First-principles data

[SevenNet-0 (machine-learned potential)] Ti2CN (space group P4/mmm, No. 123), at 6 GPa: frequency of the lowest Γ-point optical mode (negative values denote imaginary frequencies) = 202.8 1/cm
[HSE06@PBE] In2GeSiO7 (space group Cm), +0.8% biaxial strain in the (100) plane: calculated lowest direct bandgap = 4.221 eV